First-principles data

- gas-phase reaction LaMe3 + NH3 → LaMe2(NH2) + CH4: transition-state theory on ωB97M-V//PBE0-D3(BJ) (remark: not checked against measurements; the reactants first form a complex; the barrier from the reactants' complex may be much higher) log10 of the pseudo-first-order rate constant in s⁻¹ at 100 Pa of co-reactant and 200 °C 7.0, log10 of the pseudo-first-order rate constant in s⁻¹ at 100 Pa of co-reactant and 300 °C 6.2, log10 of the pseudo-first-order rate constant in s⁻¹ at 100 Pa of co-reactant and 400 °C 5.7
- the gas-phase reaction ZrCl4 + HF → ZrFCl3 + HCl: transition-state theory on ωB97M-V//PBE0-D3(BJ) (remark: not checked against measurements; the reactants first form a complex; the barrier from the reactants' complex may be much higher) log10 of the pseudo-first-order rate constant in s⁻¹ at 100 Pa of co-reactant and 200 °C 3.5, log10 of the pseudo-first-order rate constant in s⁻¹ at 100 Pa of co-reactant and 300 °C 3.5, log10 of the pseudo-first-order rate constant in s⁻¹ at 100 Pa of co-reactant and 400 °C 3.5
- gas-phase reaction MgMe2 + H2O → MgMe(OH) + CH4: transition-state theory on ωB97M(2)//PBE0-D3(BJ) (remark: not checked against measurements; the reactants first form a complex; the barrier from the reactants' complex may be much higher) log10 of the pseudo-first-order rate constant in s⁻¹ at 100 Pa of co-reactant and 200 °C 6.6, log10 of the pseudo-first-order rate constant in s⁻¹ at 100 Pa of co-reactant and 300 °C 6.1, log10 of the pseudo-first-order rate constant in s⁻¹ at 100 Pa of co-reactant and 400 °C 5.8
- gas-phase reaction Sn(dmamp)2 + H2O → Sn(OH)(dmamp) + Hdmamp, dmamp: 1-dimethylamino-2-methyl-2-propoxo: transition-state theory on r2SCAN-D4//PBE0-D3(BJ) (remark: not checked against measurements; the saddle lies below the separated products; the barrier from the reactants' complex may be much higher) log10 of the pseudo-first-order rate constant in s⁻¹ at 100 Pa of co-reactant and 200 °C -1.2, log10 of the pseudo-first-order rate constant in s⁻¹ at 100 Pa of co-reactant and 300 °C -0.6, log10 of the pseudo-first-order rate constant in s⁻¹ at 100 Pa of co-reactant and 400 °C -0.2
- gas-phase reaction InH3 + HF → InH2F + H2: transition-state theory on CCSD(T)//PBE0-D3(BJ) (remark: not checked against measurements; the barrier from the reactants' complex may be much higher) log10 of the pseudo-first-order rate constant in s⁻¹ at 100 Pa of co-reactant and 200 °C 1.5, log10 of the pseudo-first-order rate constant in s⁻¹ at 100 Pa of co-reactant and 300 °C 1.9, log10 of the pseudo-first-order rate constant in s⁻¹ at 100 Pa of co-reactant and 400 °C 2.2
- gas-phase reaction MoI3 + NH3 → MoI2(NH2) + HI: transition-state theory on ωB97M-V//PBE0-D3(BJ) (remark: not checked against measurements; the barrier from the reactants' complex may be much higher) log10 of the pseudo-first-order rate constant in s⁻¹ at 100 Pa of co-reactant and 200 °C -4.0, log10 of the pseudo-first-order rate constant in s⁻¹ at 100 Pa of co-reactant and 300 °C -2.7, log10 of the pseudo-first-order rate constant in s⁻¹ at 100 Pa of co-reactant and 400 °C -1.8
- gas-phase reaction BiMe3 + H2O → BiMe2(OH) + CH4: transition-state theory on r2SCAN-D4//PBE0-D3(BJ) (remark: not checked against measurements; the barrier from the reactants' complex may be much higher) log10 of the pseudo-first-order rate constant in s⁻¹ at 100 Pa of co-reactant and 200 °C -11.8, log10 of the pseudo-first-order rate constant in s⁻¹ at 100 Pa of co-reactant and 300 °C -9.2, log10 of the pseudo-first-order rate constant in s⁻¹ at 100 Pa of co-reactant and 400 °C -7.3
- gas-phase reaction WOBr4 + H2 → W(O)HBr3 + HBr: transition-state theory on r2SCAN-D4//PBE0-D3(BJ) (remark: not checked against measurements) log10 of the pseudo-first-order rate constant in s⁻¹ at 100 Pa of co-reactant and 200 °C -7.4, log10 of the pseudo-first-order rate constant in s⁻¹ at 100 Pa of co-reactant and 300 °C -5.4, log10 of the pseudo-first-order rate constant in s⁻¹ at 100 Pa of co-reactant and 400 °C -4.1
- gas-phase reaction Ta(NtBu)(NEtMe)3 + H2O → Ta(NtBu)(NEtMe)2(OH) + HNEtMe: transition-state theory on ωB97M(2)//PBE0-D3(BJ) (remark: not checked against measurements; the reactants first form a complex; the barrier from the reactants' complex may be much higher) log10 of the pseudo-first-order rate constant in s⁻¹ at 100 Pa of co-reactant and 200 °C 2.3, log10 of the pseudo-first-order rate constant in s⁻¹ at 100 Pa of co-reactant and 300 °C 2.2, log10 of the pseudo-first-order rate constant in s⁻¹ at 100 Pa of co-reactant and 400 °C 2.1
- gas-phase reaction Si(nPr)(OMe)3 + H2O → Si(nPr)(OH)(OMe)2 + MeOH: transition-state theory on ωB97M-V//PBE0-D3(BJ) (remark: not checked against measurements; the barrier from the reactants' complex may be much higher) log10 of the pseudo-first-order rate constant in s⁻¹ at 100 Pa of co-reactant and 200 °C -9.6, log10 of the pseudo-first-order rate constant in s⁻¹ at 100 Pa of co-reactant and 300 °C -7.7, log10 of the pseudo-first-order rate constant in s⁻¹ at 100 Pa of co-reactant and 400 °C -6.3
- gas-phase reaction AlH3(NMe3) + NH3 → AlH2(NH2)(NMe3) + H2: transition-state theory on ωB97M(2)//PBE0-D3(BJ) (remark: not checked against measurements; the barrier from the reactants' complex may be much higher) log10 of the pseudo-first-order rate constant in s⁻¹ at 100 Pa of co-reactant and 200 °C -6.0, log10 of the pseudo-first-order rate constant in s⁻¹ at 100 Pa of co-reactant and 300 °C -4.5, log10 of the pseudo-first-order rate constant in s⁻¹ at 100 Pa of co-reactant and 400 °C -3.3
- the gas-phase reaction CdMe2 + NH3 → CdMe(NH2) + CH4: transition-state theory on ωB97M-V//PBE0-D3(BJ) (remark: not checked against measurements; a structure keeps a stray imaginary mode; the barrier from the reactants' complex may be much higher) log10 of the pseudo-first-order rate constant in s⁻¹ at 100 Pa of co-reactant and 200 °C -9.7, log10 of the pseudo-first-order rate constant in s⁻¹ at 100 Pa of co-reactant and 300 °C -7.3, log10 of the pseudo-first-order rate constant in s⁻¹ at 100 Pa of co-reactant and 400 °C -5.6
- gas-phase reaction Ta(NtBu)(NEt2)3 + SiH4 → Ta(NtBu)H(NEt2)2 + SiH3(NEt2): transition-state theory on ωB97M-V (remark: not checked against measurements) log10 of the pseudo-first-order rate constant in s⁻¹ at 100 Pa of co-reactant and 200 °C -5.5, log10 of the pseudo-first-order rate constant in s⁻¹ at 100 Pa of co-reactant and 300 °C -4.3, log10 of the pseudo-first-order rate constant in s⁻¹ at 100 Pa of co-reactant and 400 °C -3.5
- gas-phase reaction AlF3 + H2S → AlF2(SH) + HF: transition-state theory on CCSD(T)//PBE0-D3(BJ) (remark: not checked against measurements; the saddle lies below the separated products; the barrier from the reactants' complex may be much higher) log10 of the pseudo-first-order rate constant in s⁻¹ at 100 Pa of co-reactant and 200 °C -0.2, log10 of the pseudo-first-order rate constant in s⁻¹ at 100 Pa of co-reactant and 300 °C 1.1, log10 of the pseudo-first-order rate constant in s⁻¹ at 100 Pa of co-reactant and 400 °C 2.0
- gas-phase reaction Ti(C5Me5)(OMe)3 + NH3 → Ti(C5Me5)(NH2)(OMe)2 + MeOH: transition-state theory on ωB97M(2)//PBE0-D3(BJ) (remark: not checked against measurements; the saddle lies below the separated products; the barrier from the reactants' complex may be much higher) log10 of the pseudo-first-order rate constant in s⁻¹ at 100 Pa of co-reactant and 200 °C -5.3, log10 of the pseudo-first-order rate constant in s⁻¹ at 100 Pa of co-reactant and 300 °C -4.1, log10 of the pseudo-first-order rate constant in s⁻¹ at 100 Pa of co-reactant and 400 °C -3.1
- gas-phase reaction Al(NEtMe)3 + NH3 → Al(NH2)(NEtMe)2 + HNEtMe: transition-state theory on r2SCAN-D4//PBE0-D3(BJ) (remark: not checked against measurements; the saddle lies below the separated products; the reactants first form a complex; the barrier from the reactants' complex may be much higher) log10 of the pseudo-first-order rate constant in s⁻¹ at 100 Pa of co-reactant and 200 °C 6.6, log10 of the pseudo-first-order rate constant in s⁻¹ at 100 Pa of co-reactant and 300 °C 5.8, log10 of the pseudo-first-order rate constant in s⁻¹ at 100 Pa of co-reactant and 400 °C 5.2
- gas-phase reaction SiH3Me + HF → SiH2MeF + H2: transition-state theory on ωB97M-V//PBE0-D3(BJ) (remark: not checked against measurements; the barrier from the reactants' complex may be much higher) log10 of the pseudo-first-order rate constant in s⁻¹ at 100 Pa of co-reactant and 200 °C -9.6, log10 of the pseudo-first-order rate constant in s⁻¹ at 100 Pa of co-reactant and 300 °C -7.3, log10 of the pseudo-first-order rate constant in s⁻¹ at 100 Pa of co-reactant and 400 °C -5.6
- gas-phase reaction Ir(allyl)(CO)2 + NH3 → Ir(NH2)(CO)2 + propene: transition-state theory on ωB97M(2)//PBE0-D3(BJ) (remark: not checked against measurements; the saddle lies below the separated products; the barrier from the reactants' complex may be much higher) log10 of the pseudo-first-order rate constant in s⁻¹ at 100 Pa of co-reactant and 200 °C -5.1, log10 of the pseudo-first-order rate constant in s⁻¹ at 100 Pa of co-reactant and 300 °C -3.8, log10 of the pseudo-first-order rate constant in s⁻¹ at 100 Pa of co-reactant and 400 °C -2.8
- gas-phase reaction Ge(dmap)2 + H2O → Ge(OH)(dmap) + Hdmap, dmap: 1-dimethylamino-2-propoxo: transition-state theory on ωB97M-V//PBE0-D3(BJ) (remark: not checked against measurements; the barrier from the reactants' complex may be much higher) log10 of the pseudo-first-order rate constant in s⁻¹ at 100 Pa of co-reactant and 200 °C -4.2, log10 of the pseudo-first-order rate constant in s⁻¹ at 100 Pa of co-reactant and 300 °C -3.1, log10 of the pseudo-first-order rate constant in s⁻¹ at 100 Pa of co-reactant and 400 °C -2.3
- gas-phase reaction Ti(NEtMe)4 + HF → TiF(NEtMe)3 + HNEtMe: transition-state theory on ωB97M(2)//PBE0-D3(BJ) (remark: not checked against measurements; the reactants first form a complex; the barrier from the reactants' complex may be much higher) log10 of the pseudo-first-order rate constant in s⁻¹ at 100 Pa of co-reactant and 200 °C 5.7, log10 of the pseudo-first-order rate constant in s⁻¹ at 100 Pa of co-reactant and 300 °C 5.0, log10 of the pseudo-first-order rate constant in s⁻¹ at 100 Pa of co-reactant and 400 °C 4.5
- gas-phase reaction RuBr3 + SiH4 → RuHBr2 + SiH3Br: transition-state theory on ωB97M(2)//PBE0-D3(BJ) (remark: not checked against measurements; oxidative addition wasn't searched) log10 of the pseudo-first-order rate constant in s⁻¹ at 100 Pa of co-reactant and 200 °C 1.9, log10 of the pseudo-first-order rate constant in s⁻¹ at 100 Pa of co-reactant and 300 °C 2.1, log10 of the pseudo-first-order rate constant in s⁻¹ at 100 Pa of co-reactant and 400 °C 2.2
- gas-phase reaction Zr(NMe2)4 + HF → ZrF(NMe2)3 + HNMe2: transition-state theory on PBE0-D3(BJ) (remark: not checked against measurements; the reactants first form a complex; the barrier from the reactants' complex may be much higher) log10 of the pseudo-first-order rate constant in s⁻¹ at 100 Pa of co-reactant and 400 °C 6.4
- gas-phase reaction RuCpEt(CO)2 + SiH4 → RuCpH(CO)2 + SiH3Et: transition-state theory on ωB97M(2)//ωB97M-V (remark: not checked against measurements; the program warned about an electronic state; oxidative addition wasn't searched) log10 of the pseudo-first-order rate constant in s⁻¹ at 100 Pa of co-reactant and 200 °C -32.4, log10 of the pseudo-first-order rate constant in s⁻¹ at 100 Pa of co-reactant and 300 °C -26.3, log10 of the pseudo-first-order rate constant in s⁻¹ at 100 Pa of co-reactant and 400 °C -22.0
- gas-phase reaction Nb(OiPr)5 + H2O → Nb(OH)(OiPr)4 + iPrOH: transition-state theory on PBE0-D3(BJ) (remark: not checked against measurements; the saddle lies below the separated products; the reactants first form a complex; the barrier from the reactants' complex may be much higher) log10 of the pseudo-first-order rate constant in s⁻¹ at 100 Pa of co-reactant and 200 °C 3.1, log10 of the pseudo-first-order rate constant in s⁻¹ at 100 Pa of co-reactant and 300 °C 2.8, log10 of the pseudo-first-order rate constant in s⁻¹ at 100 Pa of co-reactant and 400 °C 2.6
- gas-phase reaction Fe(acac)2 + H2O → Fe(OH)(acac) + Hacac, acac: acetylacetonato: transition-state theory on r2SCAN-D4//ωB97M-V (remark: not checked against measurements; the saddle lies below the separated products; the barrier from the reactants' complex may be much higher) log10 of the pseudo-first-order rate constant in s⁻¹ at 100 Pa of co-reactant and 200 °C -1.8, log10 of the pseudo-first-order rate constant in s⁻¹ at 100 Pa of co-reactant and 300 °C 0.2, log10 of the pseudo-first-order rate constant in s⁻¹ at 100 Pa of co-reactant and 400 °C 1.7
- gas-phase reaction WCl4 + H2 → WHCl3 + HCl: transition-state theory on ωB97M-V//PBE0-D3(BJ) (remark: not checked against measurements; oxidative addition wasn't searched) log10 of the pseudo-first-order rate constant in s⁻¹ at 100 Pa of co-reactant and 200 °C -8.6, log10 of the pseudo-first-order rate constant in s⁻¹ at 100 Pa of co-reactant and 300 °C -6.2, log10 of the pseudo-first-order rate constant in s⁻¹ at 100 Pa of co-reactant and 400 °C -4.5
- gas-phase reaction Pt(acac)2 + HF → PtF(acac) + Hacac, acac: acetylacetonato: transition-state theory on r2SCAN-D4//PBE0-D3(BJ) (remark: not checked against measurements; the saddle lies below the separated products; a lower saddle may have been missed; the barrier from the reactants' complex may be much higher) log10 of the pseudo-first-order rate constant in s⁻¹ at 100 Pa of co-reactant and 200 °C -10.2, log10 of the pseudo-first-order rate constant in s⁻¹ at 100 Pa of co-reactant and 300 °C -6.5, log10 of the pseudo-first-order rate constant in s⁻¹ at 100 Pa of co-reactant and 400 °C -4.0
- the gas-phase reaction Co(MeCp)(C2H4)2 + H2 → CoH(C2H4)2 + MeCpH: transition-state theory on r2SCAN-D4//PBE0-D3(BJ) (remark: not checked against measurements; the products need a change of spin; a lower saddle may have been missed; oxidative addition wasn't searched) log10 of the pseudo-first-order rate constant in s⁻¹ at 100 Pa of co-reactant and 200 °C -15.7, log10 of the pseudo-first-order rate constant in s⁻¹ at 100 Pa of co-reactant and 300 °C -12.1, log10 of the pseudo-first-order rate constant in s⁻¹ at 100 Pa of co-reactant and 400 °C -9.5
- the gas-phase reaction SiH2Br2 + NH3 → SiH2Br(NH2) + HBr: transition-state theory on r2SCAN-D4//PBE0-D3(BJ) (remark: not checked against measurements; the saddle lies below the separated products; the barrier from the reactants' complex may be much higher) log10 of the pseudo-first-order rate constant in s⁻¹ at 100 Pa of co-reactant and 200 °C 0.9, log10 of the pseudo-first-order rate constant in s⁻¹ at 100 Pa of co-reactant and 300 °C 1.2, log10 of the pseudo-first-order rate constant in s⁻¹ at 100 Pa of co-reactant and 400 °C 1.3
- gas-phase reaction NbF5 + H2 → NbHF4 + HF: transition-state theory on PBE0-D3(BJ) (remark: not checked against measurements; the saddle lies below the separated products) log10 of the pseudo-first-order rate constant in s⁻¹ at 100 Pa of co-reactant and 200 °C -11.3, log10 of the pseudo-first-order rate constant in s⁻¹ at 100 Pa of co-reactant and 300 °C -8.6, log10 of the pseudo-first-order rate constant in s⁻¹ at 100 Pa of co-reactant and 400 °C -6.7
- gas-phase reaction Sn(OEt)4 + HF → SnF(OEt)3 + EtOH: transition-state theory on CCSD(T)//PBE0-D3(BJ) (remark: not checked against measurements; the saddle lies below the separated products; the reactants first form a complex; the barrier from the reactants' complex may be much higher) log10 of the pseudo-first-order rate constant in s⁻¹ at 100 Pa of co-reactant and 200 °C 5.2, log10 of the pseudo-first-order rate constant in s⁻¹ at 100 Pa of co-reactant and 300 °C 4.8, log10 of the pseudo-first-order rate constant in s⁻¹ at 100 Pa of co-reactant and 400 °C 4.5
- gas-phase reaction SiMe3(NEt2) + H2O → SiMe2(NEt2)(OH) + CH4: transition-state theory on CCSD(T)//PBE0-D3(BJ) (remark: not checked against measurements; the barrier from the reactants' complex may be much higher) log10 of the pseudo-first-order rate constant in s⁻¹ at 100 Pa of co-reactant and 200 °C -20.1, log10 of the pseudo-first-order rate constant in s⁻¹ at 100 Pa of co-reactant and 300 °C -16.4, log10 of the pseudo-first-order rate constant in s⁻¹ at 100 Pa of co-reactant and 400 °C -13.7